DFT results

K4H(OH)3 (R3m); r2SCAN meta-GGA; ρ: 1.95 g/cc; decomposition energy (negative if stable): 33 meV per atom; atomization energy per atom: 3.13 eV/atom
C4W2Zr3 (P-3m1); r2SCAN meta-GGA; ρ: 9.96 g/cc; decomposition energy (negative if stable): 75 meV per atom; atomization energy per atom: 7.68 eV/atom; DOS(E_F): 0.30 per eV per atom
In30MoO32Zn (P4mm); r2SCAN meta-GGA; ρ: 5.90 g/cc; decomposition energy (negative if stable): 54 meV per atom; atomization energy per atom: 4.16 eV/atom
BaCeN3Ti (P2_1/c); r2SCAN meta-GGA; ρ: 5.83 g/cc; decomposition energy (negative if stable): 11 meV per atom; atomization energy per atom: 5.75 eV/atom
GeP4SnZn2 (I-4); r2SCAN meta-GGA; ρ: 4.36 g/cc; decomposition energy (negative if stable): 7 meV per atom; atomization energy per atom: 3.23 eV/atom
AcRaS2 (Fd-3m); r2SCAN meta-GGA; ρ: 6.77 g/cc; decomposition energy (negative if stable): 18 meV per atom; atomization energy per atom: 4.99 eV/atom; DOS(E_F): 0.35 per eV per atom
AlCaO6SiY (Pc); r2SCAN meta-GGA; ρ: 4.82 g/cc; decomposition energy (negative if stable): 93 meV per atom; atomization energy per atom: 6.53 eV/atom
AlGa3O16Sm4Sr4 (P-1); r2SCAN meta-GGA; ρ: 6.68 g/cc; decomposition energy (negative if stable): 21 meV per atom
Ge2Rh3Sc (Imma); r2SCAN meta-GGA; ρ: 8.48 g/cc; decomposition energy (negative if stable): 98 meV per atom; atomization energy per atom: 5.43 eV/atom; DOS(E_F): 0.14 per eV per atom
B2CuIr2 (C2); r2SCAN meta-GGA; ρ: 11.32 g/cc; atomization energy per atom: 6.23 eV/atom; DOS(E_F): 0.221 per eV per atom
KNb8O14 (C2/m); r2SCAN meta-GGA; ρ: 5.91 g/cc; decomposition energy (negative if stable): 8 meV per atom; atomization energy per atom: 6.66 eV/atom; DOS(E_F): 0.12 per eV per atom
AsBMo7O48Si15 (P1); r²SCAN+U; ρ: 3.74 g/cc
Sn2SeI2 (R-3m); rev-vdW-DF2; ρ: 5.42 g/cc; decomposition energy (negative if stable): 13 meV per atom
Si3W2 (I4/mmm); r2SCAN meta-GGA; ρ: 10.98 g/cc; decomposition energy (negative if stable): 220 meV per atom; atomization energy per atom: 6.05 eV/atom; DOS(E_F): 0.58 per eV per atom
NiPd3Se4Te4 (P3m1); r²SCAN+rVV10; ρ: 7.76 g/cc; decomposition energy (negative if stable): 21 meV per atom; atomization energy per atom: 3.58 eV/atom; DOS(E_F): 0.44 per eV per atom
Be8Cu2PtZn (P-4m2); r2SCAN meta-GGA; ρ: 6.82 g/cc; decomposition energy (negative if stable): 38 meV per atom; atomization energy per atom: 4.05 eV/atom; DOS(E_F): 0.13 per eV per atom